{"compound": "InGaZnO₄ (amorphous, low density, 5.24 g/cm³)", "system": "O atom (bonded to 2 In and 1 Zn; 2.58 Å from the defect) at an O vacancy holding one H (charge -1; as H on metal; the missing O was bonded to 1 In, 1 Ga and 1 Zn; nearest metals Ga at 1.7 Å, Zn at 1.9 Å, Zn at 2.9 Å, In at 3.2 Å and In at 3.6 Å)", "method": "r²SCAN", "remark": "not checked against measurements; a learned potential made the glass; it may ionize in a larger cell; metals trap two of the electrons, and in HSE06 such forms are almost never as stable as charge +1; without the cell's charged background, about 0.2 eV higher per unit of positive charge; with the core hole its sign may differ", "initial-state O 1s core-level shift (CLS) from the mean O binding energy in the defect-free film [eV]": -0.34, "initial-state ΔBE(O 1s) vs. the same atom without the defect [eV]": -0.36}